Simulation summary

With DFT (LDA), we obtain for a two-dimensional (2D) nanosheet of tetragonal SnO (1L) a cleavage energy of 0.57 J/m2.
With DFT-r2SCAN, we obtain for Ca<sub>2</sub>Si(111) surface [#225] (8.3 Å thick) a ⟨d<sub>NN</sub>⟩ of 3.096 Å, a height difference between the highest and lowest nuclei in the film of 6.154 Å and a separation of the closest pair of atoms of 3.087 Å.